Computed values

1. Hf2Ti5C2N5 [P-1]: hybrid DFT (HSE06) near-Fermi-level density of states (DOS, window half-width ≈ 0.4 eV) 0.246 states/eV per atom
2. SnRh3 [Pm-3m], Sb_Sn defect, sublattice concentration 1/8: DFT (r2SCAN) energy of substitution -0.01 eV